{"formula": "Be3ReO3N2H", "sg": "Pm", "xc": "r2SCAN+rVV10", "net magnetic moment μ [μ_B/atom]": 0.00}
{"formula": "Be1 Mn16 Nb15", "sg": "Fm-3m, #225", "xc": "r2SCAN", "volume [Å3/atom]": 14.0}
{"formula": "Al1 B2 Rh2", "sg": "Cmmm, #65", "case": "Vac_Al⁰ center, Al-rich conditions", "xc": "r2SCAN", "formation energy E_f [eV]": 0.89}
{"formula": "Ag1 As1 Na4 Se1", "sg": "Imma, #74", "case": "Vac_Ag⁰ center, Ag-rich conditions", "xc": "r2SCAN", "formation energy E_f [eV]": 0.96}
{"formula": "Cs4NbAsS3", "sg": "P1", "xc": "HSE06+D3", "calculated band-gap energy [eV]": 2.51}
{"formula": "Rb2K2OCl2", "sg": "I4/mmm", "xc": "r2SCAN+rVV10", "ΔEf [eV atom⁻¹]": -1.80}
{"formula": "rutile SnO2", "sg": "P42/mnm", "measured": "density = 6950 kg/m³ (tetragonal, 293 K), cohesive energy = 4.76 eV per atom (heats of formation)", "xc": "r2SCAN", "density ρ [g/cm^3]": 6.90, "energy relative to the most stable decomposition products [meV per atom]": -514, "cohesive energy [eV atom⁻¹]": 4.85}
{"formula": "Cd3 Mg2 O6 Zn1", "sg": "C2/m, #12", "xc": "r2SCAN", "ΔEf [eV atom⁻¹]": -1.83}
{"formula": "Hg2SnGeAs4", "sg": "I-4", "case": "(100) surface", "xc": "RPBE", "remark": "relaxed again to a volume 10% larger than its try's", "RPBE ΔE_ads(*H) [eV]": 0.20}
{"formula": "In2 O5 Si2", "sg": "Fm-3m, #225", "xc": "r2SCAN", "K0 [GPa]": 36}
{"formula": "B2 Fe1 Mn1", "sg": "Pmc2_1, #26", "xc": "r2SCAN", "Wulff-averaged surface energy [J/m2]": 2.44, "proportion of the equilibrium particle surface occupied by the dominant facet type [%]": 32, "particle flatness (Wulff model)": 1.06, "Wulff shape elongation": 1.07, "Wulff crystal sphericity": 0.93, "formation energy of a 5 nm nanoparticle [eV atom⁻¹]": -0.206}
{"formula": "Be1 Cd1 Se2", "sg": "I-42d, #122", "xc": "HSE06", "calculated min. direct gap [eV]": 2.81, "calculated band gap with SOC [eV]": 2.69}
{"formula": "Ir1 Os1 P3 Si1", "sg": "Pm, #6", "xc": "r2SCAN", "volume [Å3/atom]": 15.0}
{"formula": "B2 Cr1 Mo1", "sg": "I4_1md, #109", "xc": "LDA", "K0 [GPa]": 337}
{"formula": "K1 Sc1 Te2", "sg": "I4/mcm, #140", "xc": "r2SCAN", "ΔEf [eV atom⁻¹]": -1.33}
{"formula": "Be1 N4 Si1 Sn1 Zn1", "sg": "Pc, #7", "xc": "r2SCAN", "ΔEf [eV atom⁻¹]": -0.71}
{"formula": "Cu4 S3", "sg": "R-3m, #166", "case": "(01-15) face", "xc": "r2SCAN", "E_vac − EF [eV]": 5.52}
{"formula": "C3 Ta2 Zr2", "sg": "C2/m, #12", "xc": "r2SCAN", "K0 [GPa]": 220}
{"formula": "Bi2 Ca7 O6 Si1", "sg": "Ccce, #68", "xc": "r2SCAN", "density ρ [g/cm^3]": 4.58, "energy relative to the most stable decomposition products [meV per atom]": 80, "cohesive energy [eV atom⁻¹]": 5.09}
{"formula": "LuAgCu3In3Si4S16", "sg": "P-4", "xc": "r2SCAN", "K0 [GPa]": 43}
{"formula": "Bi1 O2 Y2", "sg": "I4/mmm, #139", "xc": "r2SCAN+rVV10", "K0 [GPa]": 79}
{"formula": "Pt1 Sn1 Tb2", "sg": "P2_1/m, #11", "xc": "r2SCAN", "density ρ [g/cm^3]": 10.40, "energy relative to the most stable decomposition products [meV per atom]": 9, "N(EF) [per eV per atom]": 0.31}
{"formula": "Ac1 As1 Ba2 O8 Zr3", "sg": "P4/nmm, #129", "case": "H_i center", "xc": "the study of a defect (r2SCAN, against HSE06's band edges)", "defect formation energy E_f (EF at midgap, most favorable chemical potentials) [eV]": 1.36}
{"formula": "Ge1 Mg1 O4 Sn1", "sg": "Pnma, #62", "case": "spin polarization neglected", "xc": "r2SCAN+rVV10", "ΔEf [eV atom⁻¹]": -2.04}